Ni₂AgTe₃ (space group P3̄m1), neutral silver-on-nickel antisite (next to 6 Te), 36-atom host supercell; r2SCAN; mean outward shift of the defect site's first shell of neighbours: 0.230 Å; largest shift of a host atom: 0.231 Å
Mg₄TiPt₅ (space group P4/mmm); PET-OMAD-S (machine-learned potential) (remark: without LO-TO splitting); top optical phonon: 322 cm⁻¹
CoCuAl₅ (space group R3m); MACE-MPA-0 (machine-learned potential); energy of formation: -0.1 eV per atom
Ba₂YS₃ (space group C2/m); SevenNet-l3i5 (machine-learned potential); bulk modulus: 49 GPa